DFT results

At the LDA level, the (111) facet of MoW in No. 227 (3.6 Å thick film) (remark: doubtful: it includes the strain energy of another functional's geometry) shows a surface energy of 4.1 J/m2.

According to r²SCAN, the (110) facet of ZnO in No. 87 (11.6 Å thick film) has a surface energy of 0.6 J/m2.

At the MACE-MPA-0 (machine-learned potential) level, the (010) surface of MoPt5 in Cmmm (17.7 Å film) shows a surface energy of 1.6 J/m2.

At the HSEsol level, the (11-20) surface of YLuO3 in R3c (5.7 Å film) (remark: doubtful: it includes the strain energy of another functional's geometry) shows a surface energy of 1.3 J/m2.

At the PBEsol level, the (001) surface of Sc6Ag5Sn in Immm (21.7 Å film) shows a surface energy of 1.3 J/m2.

At the r²SCAN level, the (11-20) facet of GeSi5C2 in No. 156 (8.4 Å thick film) shows a surface energy of 0.6 J/m2.

At the MACE-MPA-0 (machine-learned potential) level, the (100) surface of Al3PAsSb in C2221 (8.7 Å film) shows a surface energy of 0.8 J/m2.

According to HSE06, the (001) surface of ZrSnO4 in C2/c (3.8 Å film) has a surface energy of 0.9 J/m2.

At the MACE-MPA-0 (machine-learned potential) level, the (001) facet of ScLiSi2O6 clinopyroxene in No. 15 (5.0 Å thick film) shows a surface energy of 1.3 J/m2.

According to r²SCAN, the (100) surface of FeRh2Ge in I4/mmm (5.9 Å film) has a surface energy of 1.9 J/m2.

At the PET-OMat-S (machine-learned potential) level, the (10-10) facet of C14 Laves phase Re2Lu (4.6 Å thick film) shows a surface energy of 2.3 J/m2.

At the optB88-vdW level, the (11-20) surface of Cu4GaTe5 in R3m (8.3 Å film) (remark: doubtful: it includes the strain energy of another functional's geometry) shows a surface energy of 0.4 J/m2.

At the HSE06 level, the (110) facet of NaO in No. 64 (6.4 Å thick film) shows a surface energy of 0.6 J/m2.

According to PET-OMat-S (machine-learned potential), the (100) surface of WSi2C3 in I-4m2 (9.3 Å film) has a surface energy of 1.8 J/m2.

At the vdW-DF2 level, the (10-10) facet of Ag3Ca3As2Sb in No. 189 (12.5 Å thick film) (remark: doubtful: it includes the strain energy of another functional's geometry) shows a surface energy of 0.8 J/m2.

At the PET-OMat-S (machine-learned potential) level, the (11-20) facet of SnSi3C in No. 160 (5.5 Å thick film) shows a surface energy of 0.8 J/m2.